Relaxed structures from a DFT study of N2O adsorbed on Ru(0001) precovered with 1.9 chd per nm²

They can include metastable forms and reference structures, such as a clean host or a free molecule. Learned potentials proposed many of the starting structures, and made any amorphous part.

A slab (C18H24N2ORu100), relaxed in rev-vdW-DF2 with the first 50 atoms held:
145
Lattice="13.5531 0 0 -6.7765 11.7373 0 0 0 27.5" pbc="T T F"
Ru 0 1.565 6
Ru 2.711 1.565 6
Ru 5.421 1.565 6
Ru 8.132 1.565 6
Ru 10.842 1.565 6
Ru -1.355 3.912 6
Ru 1.355 3.912 6
Ru 4.066 3.912 6
Ru 6.777 3.912 6
Ru 9.487 3.912 6
Ru -2.711 6.26 6
Ru 0 6.26 6
Ru 2.711 6.26 6
Ru 5.421 6.26 6
Ru 8.132 6.26 6
Ru -4.066 8.607 6
Ru -1.355 8.607 6
Ru 1.355 8.607 6
Ru 4.066 8.607 6
Ru 6.776 8.607 6
Ru -5.421 10.955 6
Ru -2.711 10.955 6
Ru 0 10.955 6
Ru 2.711 10.955 6
Ru 5.421 10.955 6
Ru 1.355 0.782 8.138
Ru 4.066 0.782 8.138
Ru 6.777 0.782 8.138
Ru 9.487 0.782 8.138
Ru 12.198 0.782 8.138
Ru 0 3.13 8.138
Ru 2.711 3.13 8.138
Ru 5.421 3.13 8.138
Ru 8.132 3.13 8.138
Ru 10.843 3.13 8.138
Ru -1.355 5.477 8.138
Ru 1.355 5.477 8.138
Ru 4.066 5.477 8.138
Ru 6.777 5.477 8.138
Ru 9.487 5.477 8.138
Ru -2.711 7.825 8.138
Ru 0 7.825 8.138
Ru 2.711 7.825 8.138
Ru 5.421 7.825 8.138
Ru 8.132 7.825 8.138
Ru -4.066 10.172 8.138
Ru -1.355 10.172 8.138
Ru 1.355 10.172 8.138
Ru 4.066 10.172 8.138
Ru 6.777 10.172 8.138
Ru -0.005 1.566 10.261
Ru 2.714 1.568 10.278
Ru 5.421 1.563 10.261
Ru 8.126 1.567 10.266
Ru 10.843 1.57 10.277
Ru -1.354 3.906 10.278
Ru 1.356 3.907 10.278
Ru 4.06 3.915 10.277
Ru 6.777 3.905 10.276
Ru 9.487 3.907 10.268
Ru -2.713 6.27 10.261
Ru 0.006 6.264 10.277
Ru 2.712 6.263 10.261
Ru 5.413 6.262 10.278
Ru 8.139 6.257 10.261
Ru -4.075 8.603 10.262
Ru -1.351 8.612 10.268
Ru 1.356 8.602 10.266
Ru 4.069 8.605 10.279
Ru 6.77 8.61 10.268
Ru -5.429 10.959 10.277
Ru -2.707 10.959 10.278
Ru -0.007 10.952 10.278
Ru 2.71 10.955 10.302
Ru 5.423 10.959 10.266
Ru 1.361 0.803 12.333
Ru 4.059 0.818 12.331
Ru 6.764 0.813 12.324
Ru 9.486 0.777 12.34
Ru 12.23 0.775 12.325
Ru 0.039 3.12 12.332
Ru 2.713 3.128 12.347
Ru 5.4 3.128 12.333
Ru -1.314 5.446 12.312
Ru 1.369 5.459 12.334
Ru 4.038 5.453 12.332
Ru 6.73 5.458 12.311
Ru 2.689 7.801 12.325
Ru -4.062 10.223 12.312
Ru 1.362 10.174 12.339
Ru 4.061 10.177 12.341
Ru 10.873 3.102 12.403
Ru 8.086 3.158 12.377
Ru 9.46 5.451 12.371
Ru -2.673 7.814 12.374
Ru -0.001 7.772 12.378
Ru 5.382 7.815 12.404
Ru 8.12 7.86 12.373
Ru -1.346 10.211 12.404
Ru 6.825 10.196 12.379
H 9.559 1.05 14.381
C 9.278 4.808 14.446
C -2.025 7.962 14.45
H 4.275 9.975 14.385
H 1.075 10.105 14.391
C 8.184 3.791 14.464
C 10.616 4.247 14.489
C -0.594 7.532 14.466
C 6.514 7.463 14.492
C 7.669 8.339 14.45
C -2.216 9.399 14.492
C 7.336 9.796 14.466
C 10.858 2.836 14.584
C 5.172 7.959 14.587
C -1.121 10.321 14.587
H 7.213 4.248 14.725
H -2.102 4.923 14.718
H 6.681 6.401 14.72
H -0.498 6.463 14.724
H -3.222 9.778 14.722
H -5.336 10.407 14.727
H 11.878 2.564 14.878
H 4.426 7.213 14.882
H -1.402 11.338 14.883
H 9.133 5.748 15.001
H -2.763 7.361 15.004
H 8.555 7.996 15.007
C 9.773 1.907 15.098
C 4.911 9.362 15.102
C 0.227 9.854 15.105
H 7.623 1.909 15.408
C 8.462 2.623 15.413
H 1.312 7.997 15.413
C 0.272 8.36 15.417
C 6.187 10.14 15.416
H 5.988 11.224 15.41
H 10.148 1.368 15.988
H 4.258 9.308 15.994
H 0.499 10.447 15.999
H 8.534 3.035 16.442
H -0.12 8.211 16.446
H 6.511 9.874 16.444
O -4.501 9.466 18
N -3.901 9.288 19.013
N -3.333 9.115 19.98
